Crystal; Method; Remark; Result
lone Zr atom on a free-standing 1H-MoS2 sheet, one layer thick, with Nb substituting for one Mo; r²SCAN+rVV10; "not checked against measurements; assumes that the spin changes freely"; permeation barrier across the sheet, referenced to the landing site 3.43 eV
isolated sodium atom on a free-standing hexagonal BN monolayer with a single boron vacancy; HSE06+rVV10 on r²SCAN+rVV10 geometries; "not checked against measurements; leaving the opening costs more"; permeation barrier across the sheet, referenced to the landing site 3.31 eV
single Pd atom on free-standing graphene with a double vacancy in its 555-777 reconstruction; r²SCAN+rVV10; not checked against measurements; permeation barrier across the sheet, referenced to the landing site 4.78 eV
one Mo atom on free-standing monolayer 1H-MoSe2 with a vacancy of one Mo and all its six Se neighbours; rev-vdW-DF2 on r²SCAN+rVV10 geometries; "not checked against measurements; the empty opening is metastable; leaving the opening costs more"; "permeation barrier across the sheet, referenced to the landing site 0.68 eV; cross-layer diffusion barrier from the global-minimum site 0.67 eV"
one Sb atom on free-standing graphene with a four-atom hole (one C and its three neighbours); RPBE on r²SCAN+rVV10 geometries; "not checked against measurements; leaving the opening costs more"; permeation barrier across the sheet, referenced to the landing site 2.36 eV
isolated Ir atom on a suspended pristine GaSe monolayer; RPBE on r²SCAN+rVV10 geometries; "not checked against measurements; may not be converged; a trap on the path costs more to leave; assumes that the spin changes freely; this method shows no barrier at that structure"; permeation barrier across the sheet, referenced to the landing site -0.17 eV
one Sn atom on free-standing monolayer h-BN with a four-atom hole (one N and its three neighbours) whose 6 rim atoms each carry one H; HSE06+rVV10 on r²SCAN+rVV10 geometries; "not checked against measurements; assumes that the spin changes freely"; permeation barrier across the sheet, referenced to the landing site 1.81 eV
one Sb atom on a free-standing 1H-WS2 sheet with an isolated W vacancy; HSE06+rVV10 on r²SCAN+rVV10 geometries; "not checked against measurements; a trap on the path costs more to leave; assumes that the spin changes freely; leaving the opening costs more"; permeation barrier across the sheet, referenced to the landing site 1.40 eV
V adatom on suspended graphene with a double vacancy in which 4 of the edge carbons are substituted by O; rev-vdW-DF2 on r²SCAN+rVV10 geometries; "not checked against measurements; leaving the opening costs more"; "permeation barrier across the sheet, referenced to the landing site 0.07 eV; cross-layer diffusion barrier from the global-minimum site 1.45 eV"
one Rh atom on unsupported monolayer 1H-MoS2 with a 21.8° tilt boundary of pentagon-heptagon pairs, Mo-Mo bonded; rev-vdW-DF2 on r²SCAN+rVV10 geometries; "not checked against measurements; leaving the opening costs more"; permeation barrier across the sheet, referenced to the landing site 1.46 eV
one Ni atom on free-standing monolayer 1H-MoS2 with Re in place of one Mo; RPBE on r²SCAN+rVV10 geometries; not checked against measurements; permeation barrier across the sheet, referenced to the landing site 3.25 eV
one Ir atom on a free-standing 1H-WSe2 sheet with an O impurity on one Se site of the upper surface; RPBE on r²SCAN+rVV10 geometries; "not checked against measurements; the saddle is unconfirmed; a trap on the path costs more to leave; from below, a trap on the path costs more to leave"; "top-to-bottom penetration barrier (Eb) from the as-landed adsorbed state 1.60 eV; penetration barrier from below, relative to the landing site 2.01 eV"
lone ruthenium atom on a free-standing one-layer 1H-WS2 membrane with a small pore of two neighbouring missing S columns; rev-vdW-DF2 on r²SCAN+rVV10 geometries; "not checked against measurements; assumes that the spin changes freely; leaving the opening costs more"; permeation barrier across the sheet, referenced to the landing site 1.68 eV
lone Fe atom on a substrate-free pristine hexagonal bilayer SiO2 membrane; HSE06+rVV10 on r²SCAN+rVV10 geometries; not checked against measurements; permeation barrier across the sheet, referenced to the landing site 0.56 eV
Mn on free-standing 1L h-BN with a V_B under +2% biaxial strain (tensile); rev-vdW-DF2 on r²SCAN+rVV10 geometries; not checked against measurements; permeation barrier across the sheet, referenced to the landing site 0.55 eV
one Ti atom on a free-standing graphene membrane from which one C atom has been removed; RPBE on r²SCAN+rVV10 geometries; "not checked against measurements; leaving the opening costs more"; permeation barrier across the sheet, referenced to the landing site 3.61 eV
one Ag atom adsorbed on 4% biaxially tensile-strained free-standing pristine monolayer 1H-MoS2; RPBE on r²SCAN+rVV10 geometries; not checked against measurements; permeation barrier across the sheet, referenced to the landing site 3.89 eV
one Na atom adsorbed on 6% biaxially tensile-strained free-standing pristine monolayer 1H-MoS2; RPBE on r²SCAN+rVV10 geometries; not checked against measurements; permeation barrier across the sheet, referenced to the landing site 4.53 eV
isolated Au atom on a suspended pristine GaS monolayer; r²SCAN+rVV10; "not checked against measurements; a trap on the path costs more to leave"; permeation barrier across the sheet, referenced to the landing site 1.01 eV
single Fe atom on freestanding 1H-WSe2 monolayer with an Se divacancy formed by removing the top and bottom Se atoms of one column; RPBE on r²SCAN+rVV10 geometries; "not checked against measurements; assumes that the spin changes freely; leaving the opening costs more"; permeation barrier across the sheet, referenced to the landing site 1.84 eV
Li/1H-MoTe2 monolayer with one upper-face Te monovacancy (one Li atom, no substrate); rev-vdW-DF2 on r²SCAN+rVV10 geometries; not checked against measurements; "top-to-bottom penetration barrier (Eb) from the as-landed adsorbed state 2.52 eV; penetration barrier from below, relative to the landing site 1.88 eV"
one Zn atom on free-standing monolayer 1H-WSe2 with two Se vacancies, one in each face and as close as they can be; HSE06+rVV10 on r²SCAN+rVV10 geometries; "not checked against measurements; assumes that the spin changes freely"; permeation barrier across the sheet, referenced to the landing site 1.88 eV
single Na atom on freestanding 1T-SnS2 monolayer with one S vacancy in the top S layer; HSE06+rVV10 on r²SCAN+rVV10 geometries; "not checked against measurements; a trap on the path costs more to leave"; "top-to-bottom penetration barrier (Eb) from the as-landed adsorbed state 1.63 eV; penetration barrier from below, relative to the landing site 2.15 eV"
one Mo atom on unsupported monolayer 1H-MoS2 with a 21.8° tilt boundary of pentagon-heptagon pairs, S-S bonded; r²SCAN+rVV10; "not checked against measurements; the atom falls into the opening, which then holds it; leaving the opening costs more"; permeation barrier across the sheet, referenced to the landing site 0.00 eV